{"compound": "MgZnSe2", "space_group": "R3m, no. 160", "system": "(11-20) face, t_film = 12.2 Å", "method": "HSE06+D3(BJ)-ATM", "theoretical bandgap energy [eV]": 3.18}